DFT-PBEsol predicts that the (11-20) surface of Hf3RhS6 (R-3) (9.1 Å film) has a surface energy σ of 0.8 J/m2.
optPBE-vdW gives a Sn_In center in cubic Pt7In (Fm-3m) (1 in 4) an electronic density of states near the Fermi level (within about 0.4 eV) of 1.093 states/eV per atom.
DFT-PBEsol gives tetragonal ZnCdSn2Sb4 (I-4) a Voigt–Reuss–Hill shear modulus of 20.83 GPa, a Hill-averaged Young's modulus of 54.16 GPa, a highest Gamma-point phonon wavenumber of the calculated cell of 189.6 cm^-1, an energy relative to the composition-weighted average of ZnSnSb2 and CdSnSb2 in their I-42d forms of 3.449 meV/atom, a polycrystalline Poisson's ratio ν (Hill average) of 0.300 and a polycrystalline P-wave velocity of 3.564 km s⁻¹.
hybrid DFT (HSE06) predicts that trigonal ThSnI6 (P-31c) has a calculated width of the largest electronic gap close to EF of 2.468 eV and a calculated occupied-unoccupied gap of 2.468 eV.
PET-OMat-S (machine-learned potential) predicts that tetragonal FeCo4Al3 (P4/mmm) (remark: without LO-TO splitting) has a highest phonon wavenumber at q = 0 (without LO–TO splitting) of 385 cm^-1.
r²SCAN+rVV10 predicts that a N_C center in rhombohedral YScCS (R3m) (1 in 13) has a substitution energy E_sub of -2.9 eV.
PBEsol+U gives a Bi_Zn center in orthorhombic silver tetraiodozincate (Pmn2_1) (1 in 4) a M_tot per cell of 0.997 Bohr magnetons and a highest spin moment of any atom of 0.360 Bohr magnetons.
PET-OMat-S (machine-learned potential) predicts that monoclinic Bi3AsSe2 (C2/c) (remark: doubtful: it relaxed to a cell whose proportions differ from the given one's by over 8%) has a V/N of 28 Å3/atom.
OFR2 gives TiAuIn2 (P4/mmm) an electronic density of states near the Fermi level (within about 0.4 eV) of 0.553 states/eV per atom.
DFT-PBEsol gives trigonal GaGeO3 (P-31m) a low-frequency dielectric constant of 10.
DFT-PBEsol gives monoclinic Mg2InRu3Co6C3 (C2/m) an enthalpy of formation of 0.0 eV per atom.
DFT (r2SCAN) predicts that tetragonal CuAl2Se4 (I-42m) has an electronic density of states near the Fermi level (within about 0.2 eV) of 0.580 states/eV per atom.
PET-OMat-S (machine-learned potential) gives rhombohedral Co3Ag3Cu (R3m) a single-crystal elastic constant C44 of 32.82 GPa, a polycrystalline Poisson's ratio ν (Hill average) of 0.350, a polycrystalline P-wave velocity of 4.383 km s⁻¹, a polycrystalline shear wave velocity of 2.108 km s⁻¹ and a θD^el of 292.1 K.
DFT (r2SCAN) predicts that the (100) surface of orthorhombic PdAu2Al6 (Immm) (6.3 Å film) (remark: doubtful) has an electronic density of states near the Fermi level (within about 0.2 eV) of 0.322 states/eV per atom.
MGGAC predicts that rhombohedral CaMgP2Se6 (R3) has a calculated band gap Eg of 3.0 eV.
r²SCAN+D3(BJ) predicts that a Cd_Si center (site 3 of 3) in 6H-silicon carbide (P6_3mc) (1 in 24) (remark: doubtful: the moment doesn't fit the electron count, so bands are partly filled on this k-mesh) has a calculated width of the largest electronic gap close to EF of 1.044 eV and a calculated occupied-unoccupied gap of 0.000 eV. In the lab, undoped SiC (6H, P63mc) shows a band gap of 3.0 eV (298 K).
DFT (r2SCAN) gives WTi2C2Si (P63/mmc) a unit-cell edge length a of 3.079 Å and a unit cell dimension c of 17.51 Å.
DFT-PBEsol predicts that a Ta_Ti center in trigonal TiPdGe (P31m) (1 in 9) has an electronic density of states near the Fermi level (within about 0.4 eV) of 0.598 states/eV per atom.
hybrid DFT (HSE06) gives a Ge_Ga center (site 1 of 3) in orthorhombic Sr2Pt3AuGa4 (C222) (1 in 12) a substitution energy E_sub of 0.2 eV.
DFT-PBEsol gives an Al_In center (site 2 of 2) in orthorhombic In3GaAs2Sb2 (Amm2) (1 in 12) a calculated occupied-unoccupied gap of 0.000 eV.
DFT (r2SCAN) predicts that a neutral O_i center in diyttrium carbide electride (36-atom cell) has a maximum host-atom displacement Δr_max of 0.139 Å.
PET-OMat-S+D3(BJ) (machine-learned potential) gives a neutral V_Sc center in tetragonal ScAl5N6 (P-4m2) (48-atom cell, from the pure elements) a formation enthalpy of 8.9 eV.
PET-OMat-S (machine-learned potential) gives the (100) surface of tetragonal Ag8P (I4/mmm) (8.6 Å film) a surface energy σ of 0.8 J/m2.
hybrid DFT (HSE06) gives RhPt3 (Pm-3m) an electronic density of states near the Fermi level (within about 0.2 eV) of 1.240 states/eV per atom and a ⟨vF⟩ of 4.416 10⁵ m/s.
BEEF-vdW predicts that the (100) surface of tetragonal BaScAu (P4/nmm) (14.5 Å film) has a work function of 2.7 eV.
r²SCAN+SOC predicts that the (100) surface of Ba3Pd2Ga2 (Immm) (10.9 Å film) has an electronic density of states near the Fermi level (within about 0.2 eV) of 0.650 states/eV per atom.
DFT (r2SCAN) predicts that the (010) surface of orthorhombic tungsten diarsenide (Cmc2_1) (17.6 Å film) has a ⟨dNN⟩ of 2.481 Å, a separation of the film's two opposite outermost atomic planes of 16.65 Å and a shortest interatomic distance d_min of 2.383 Å.
TM predicts that Sb substituting for Ge in ZrGe (Pnma) (1 in 16) has an electronic density of states near the Fermi level (within about 0.4 eV) of 0.339 states/eV per atom.
DFT (LDA) predicts that the (110) surface of tetragonal Ba5AgZn4 (P4/mmm) (8.5 Å film) has an electronic density of states near the Fermi level (within about 0.2 eV) of 0.801 states/eV per atom.
DFT (r2SCAN) predicts that a neutral Al vacancy in Ru3NiAl4 (I4/mmm) (32-atom cell) has a mean outward NN displacement Δr around the defect of -0.056 Å and a maximum host-atom displacement Δr_max of 0.094 Å.
DFT (r2SCAN) gives monoclinic Mg2Cd3Se2Te3 (Cm) a calculated width of the largest electronic gap close to EF of 1.596 eV and a calculated occupied-unoccupied gap of 1.596 eV.
r²SCAN+rVV10 gives orthorhombic NbO2I (Pnma) a V/N of 19 Å3/atom.